{"compound": "hydroxylated α-cristobalite SiO2(101) (single silanols, 4.9 OH/nm²)", "system": "band of the O-H stretch of hydrogen-bonded OH bonded to Hf (one mode per cell) at the reacting site before the step O-Hf(C5H5)(OH)2* + H2O → O-Hf(OH)3* + CpH (earlier: HfCp(NMe2)3 binds at O-H and loses NMe2 as HNMe2, then H2O replaces the grafted group's NMe2 with OH, releasing HNMe2 (twice)), 1.6 nm² cell", "method": "rev-vdW-DF2", "remark": "such values missed their lab check in r2SCAN+rVV10", "ω_harm [1/cm]": 3544}